The etch step *AlCl2 + Cl2(g) → *AlCl2-Cl + Cl (on 1 Al and 1 N), where Cl is shared with Al (Cl2 splitting its Cl-Cl bond; once the site has reacted with 2 Cl2) on bare AlN(10-10) surface (lateral cell area of 0.93 nm²) was studied in HSE06-D3(BJ)//r2SCAN+rVV10 (remark: not checked against measurements), where its E_ads before reaction (negative = bound) equals -1.07 eV.
Within HSE06-D3(BJ)//r2SCAN+rVV10, the ligand transfer F* + CCl4 → Cl* + CFCl3, which hands Cl to a top Si atom (originally bonded to 3 O and 1 F) on SiO2(101) (α-cristobalite) with 4.9 F nm⁻² (lateral cell area of 1.63 nm²) (remark: not checked against measurements) is found to have an E_ads before reaction (negative = bound) of -0.37 eV, an energy change of reaction, separated reactants to products after desorption of 0.23 eV, an energy of the adsorbed products relative to the separated reactants, before desorption of -0.11 eV and a desorption energy of the volatile product of 0.35 eV.
The etch step Br2(g) → Br (on a further Ge and a further Ge) + Br (on the site's own Ge), with the surface's Ge-Ge parted, and Ge-F formed (the first reaction of Br2 near the Ge-Ge back bond of (*Ge)2GeF2; once the site has reacted with 1 F2) on Ge(100)-(2×1):F with one F per dimer atom (periodic slab with a lateral area of 1.28 nm²) was studied in rev-vdW-DF2//r2SCAN+rVV10 (remark: not checked against measurements), where its adsorption energy E_ads before reaction (negative = exothermic) equals -0.25 eV and its ΔE_rxn from isolated reactants to product equals -1.40 eV.
The reaction OH* + N2H4 → NHNH2* + H2O (surface group's replacement) on hydroxylated wurtzite ZnO(0001), with 5.6 bridging OH per nm² (1.08 nm² cell) was studied in r2SCAN+rVV10 (remark: not checked against measurements; a more strongly bound state lies off this path; the polar slab has an unscreened field), where its E_ads before reaction (negative = bound) equals -1.49 eV.
Within HSE06-D3(BJ)//r2SCAN+rVV10, the reaction N-InMe(NH2)* + NH3 → N-In(NH2)2* + CH4 (co-reactant's ligand exchange; following N-H* + InMe3 → N-InMe2* + CH4 and then N-InMe2* + NH3 → N-InMe(NH2)* + CH4; the grafted In is bonded to one N and two NH2 of the surface) on NH2/NH-terminated β-Si3N4(0001) (6.0 and 6.0 nm⁻², respectively) (periodic cell with a 1.50 nm² cross section) (remark: not checked against measurements) is found to have an adsorption energy E_ads of the reactant (negative = exothermic) of -0.40 eV, a final-state energy with the by-product desorbed, referenced to the isolated reactants of -0.40 eV, an energy of reaction with all products still adsorbed, relative to the isolated reactants of -0.59 eV and an E_des of the gas-phase product of 0.19 eV.
Within RPBE//r2SCAN+rVV10, the reaction O-H* + AlH3(NMe3) → O-AlH2(NMe3)* + H2 (first ligand exchange) on hydroxylated α-Al2O3(0001), with 15.3 bridging OH per nm² (periodic cell with a 1.37 nm² cross section) (remark: not checked against measurements) is found to have an adsorption energy E_ads of the reactant (negative = exothermic) of -0.22 eV, a final-state energy with the by-product desorbed, referenced to the isolated reactants of -0.45 eV, a final-state energy with the by-product desorbed, referenced to the isolated reactants (best site found) of -0.70 eV, an energy of reaction with all products still adsorbed, relative to the isolated reactants of -0.42 eV and an E_des of the gas-phase product of -0.03 eV.
Within ωB97M-V//r2SCAN+rVV10, the reaction O-H* + Ti(OiPr)4 → O-Ti(OiPr)3* + iPrOH (first ligand exchange) on monoclinic HfO2(-111) with a hydroxylated surface: terminal OH 2.3 nm⁻², bridging OH 2.3 nm⁻², H2O 2.3 nm⁻² (1.31 nm² slab cell) (remark: not checked against measurements) is found to have an E_ads before reaction (negative = bound) of -2.43 eV, an energy change on going from the separated reactants to the separated products of -1.97 eV, a best-site reaction energy including product desorption, from separated reactants to separated products (best of the sites found) of -2.35 eV and an E(adsorbed products) − E(separated reactants), before desorption of -2.03 eV.
Within rev-vdW-DF2//r2SCAN+rVV10, the ligand transfer F* + Ti(NMe2)4 → NMe2* + TiF(NMe2)3, which hands NMe2 to a top Li atom (originally bonded to 5 F) on (100)-oriented LiF surface (lateral cell area of 1.18 nm²) (remark: not checked against measurements) is found to have an E_ads before reaction (negative = bound) of -0.39 eV, an energy change of reaction, separated reactants to products after desorption of 1.68 eV, an energy of the adsorbed products relative to the separated reactants, before desorption of 1.63 eV and a desorption energy of the volatile product of 0.04 eV.
Within r2SCAN+rVV10, the reaction Sb(CH3)3(g) → Sb(CH3)2* + CH3* (dissociative adsorption; Sb(CH3)2 goes to the As atom and CH3 to the Ga atom) at two top atoms that face each other across a trough (bare Ga and bare As) on clean GaAs (110) (1.35 nm² slab cell) (remark: not checked against measurements) is found to have an E_ads before reaction (negative = bound) of -1.14 eV and an energy of reaction, from isolated reactants to product of -0.74 eV.
The reaction GaCH3(g) + H* → GaH(CH3)* (insertion in a surface bond) at a surface Si atom on H-covered Si(111) (1.15 nm² cell) was studied in rev-vdW-DF2//r2SCAN+rVV10 (remark: not checked against measurements), where its E_ads before reaction (negative = bound) equals -0.24 eV and its energy of reaction, from isolated reactants to product equals -1.03 eV.
Within RPBE//r2SCAN+rVV10, the ligand transfer O* + Hacnac → O-H* + acnac* (acnac = 4-iminopent-2-en-2-olate), which hands acnac to a top Y atom (originally bonded to 5 O) on bare bixbyite Y2O3(111) (1.94 nm² cell) (remark: not checked against measurements) is found to have an E_ads before reaction (negative = bound) of -0.33 eV.
The reaction GeH3SiH3(g) + H* → SiH3* + GeH4(g) (exchange with a surface group; the molecule's Si atom gives one of its own H atoms to the leaving group, and takes the surface's) at a surface Ge atom next to Si on H-terminated Si(001)-(2×1) (periodic cell with a 2.36 nm² cross section) was studied in RPBE//r2SCAN+rVV10 (remark: not checked against measurements), where its adsorption energy E_ads of the reactant (negative = exothermic) equals 0.38 eV, its final-state energy with the by-product desorbed, referenced to the isolated reactants equals -0.10 eV, its energy of reaction with all products still adsorbed, relative to the isolated reactants equals 0.06 eV and its E_des of the gas-phase product equals -0.17 eV.
The reaction AsH2C(CH3)3(g) + Cl* → AsHC(CH3)3* + HCl(g) (exchange with a surface group; the molecule's H atom bonds to the surface group's Cl atom, and the rest of the molecule stays on the surface) at a surface Ga atom on otherwise pristine GaP(110) surface (next to one H-capped P atom, supercell area 1.25 nm²) was studied in rev-vdW-DF2//r2SCAN+rVV10 (remark: not checked against measurements), where its adsorption energy E_ads of the reactant (negative = exothermic) equals -1.00 eV and its final-state energy with the by-product desorbed, referenced to the isolated reactants equals 0.70 eV.